Computed values

Within r2SCAN, Ta3Sn in Pm-3n (-0.5% uniaxial strain along [111]) is found to have a lattice constant a of 5.295 Å, a density of 14.80 g/cm³, a mean distance to the nearest neighbour of 2.725 Å, a shortest distance from Sn to its first shell of neighbours of 2.956 Å and a longest distance from Sn to its first shell of neighbours of 2.964 Å. When unstrained Ta3Sn (A15, Pm-3n) is measured, a = 5.28 Å (high state of order).
triclinic KYIn2I5Cl in P1, no. 1 was studied in HSE06, where its lattice constant a equals 8.381 Å, its lattice constant b equals 8.685 Å, its lattice constant c equals 8.483 Å, its density equals 3.732 g/cm³ and its mean distance to the nearest neighbour equals 3.037 Å.
Within r2SCAN, wurtzite zinc(II) sulfide in P6_3mc, no. 186 is found to have a lattice constant a of 3.806 Å, a lattice constant c of 6.245 Å, a density of 4.130 g/cm³, a mean distance to the nearest neighbour of 2.334 Å and a mean distance from Zn to its 4 nearest neighbours of 2.335 Å. Experiment gives it a = 3.81, c = 6.23 Å (wurtzite) and a density of 4.09 g/cm³ (wurtzite 2H, X-ray density).
monoclinic Cs3KAu2AsP in Pm, no. 6 (ε_biax = -1% in the (001) plane) was studied in r2SCAN, where its lattice constant a equals 6.408 Å, its lattice constant b equals 6.565 Å, its lattice constant c equals 6.923 Å, its density equals 5.661 g/cm³, its mean distance to the nearest neighbour equals 3.015 Å and its shortest distance from Au to its first shell of neighbours equals 2.390 Å.
Within r2SCAN, orthorhombic Sn4SiGe5 in Imm2, no. 44 (ε_biax = -1% in the (010) plane) is found to have a lattice constant a of 4.194 Å, a lattice constant b of 4.276 Å, a lattice constant c of 29.90 Å, a density of 5.365 g/cm³, a mean distance to the nearest neighbour of 2.551 Å and a shortest distance from Si to its first shell of neighbours of 2.464 Å.
Within r2SCAN, Cd2Sn2P3Sb in C2 (+3% biaxial strain in the (010) plane) is found to have a lattice constant a of 13.73 Å, a lattice constant b of 5.852 Å, a lattice constant c of 6.305 Å, a density of 4.965 g/cm³, a mean distance to the nearest neighbour of 2.603 Å and a shortest distance from Cd to its first shell of neighbours of 2.599 Å.
Within HSE06, monoclinic Cd3HgZn2Te6 in Cm, no. 8 (ε_biax = +2% in the (100) plane) is found to have a lattice constant a of 19.38 Å, a lattice constant b of 4.626 Å, a lattice constant c of 9.260 Å, a density of 5.909 g/cm³, a mean distance to the nearest neighbour of 2.750 Å and a shortest distance from Cd to its first shell of neighbours of 2.833 Å.
orthorhombic IrPdSi2 in Pmn2_1, no. 31 was studied in r2SCAN, where its lattice constant a equals 3.506 Å, its lattice constant b equals 5.443 Å, its lattice constant c equals 6.063 Å, its density equals 10.19 g/cm³ and its mean distance to the nearest neighbour equals 2.393 Å.
Cs2NaLiTe2 in P-4m2 was studied in PBEsol, where its lattice constant a equals 5.148 Å, its lattice constant c equals 8.327 Å, its density equals 4.145 g/cm³ and its mean distance to the nearest neighbour equals 3.294 Å.
Within r2SCAN, cubic PdSi2 in Fm-3m, no. 225 is found to have a lattice constant a of 5.773 Å, a density of 5.613 g/cm³, a mean distance to the nearest neighbour of 2.500 Å and a mean distance from Pd to its 8 nearest neighbours of 2.500 Å.
Within r2SCAN+D3(BJ), 2H-WSe2 in P63/mmc is found to have a lattice constant a of 3.299 Å, a lattice constant c of 13.08 Å, a density of 9.208 g/cm³, a mean distance to the nearest neighbour of 2.530 Å, a shortest distance from Se to its first shell of neighbours of 2.530 Å and a longest distance from Se to its first shell of neighbours of 2.530 Å. Measurements on it find a = 3.282, c = 12.937 Å (2H) and a density of 9.2 g/cm³.
tetragonal SnGeS4 in P-42c, no. 112 was studied in PBEsol (remark: doubtful), where its lattice constant a equals 5.630 Å.